r²SCAN+rVV10 gives CaKI2Br [P21/m, monoclinic] an electron effective mass mn* (density of states) of 1.1 mₑ, an effective conduction band density of states (300 K) of 2.9e+19 cm^-3, a CB1–CB2 separation of 0.38 eV, a hole eff. mass of 2.1 mₑ, a hole DOS effective mass of 3.2 mₑ and a valence band effective density of states Nv at 300 K of 1.4e+20 cm^-3.